DFT results

V_O in the a-Al2O3/Mo(110) stack (two Mo(110) electrodes, O excess of 6.2 nm⁻²), 3.7 Å from the electrode's outer plane at interface 1, in the amorphous Al2O3, at a site bonded to 3 Al, 8.9×10¹³ per cm² / r2SCAN (remark: one site in one model) / smallest Al-Al separation across the vacancy 2.75 Å
an O vacancy in a stack of amorphous Al2O3 between W(110) electrodes, 3.7 Å from the electrode's outer plane at interface 1, in the amorphous Al2O3, at a site bonded to 3 Al, 8.8×10¹³ per cm² / HSE06 (remark: one site in one model) / smallest Al-Al separation across the vacancy 2.65 Å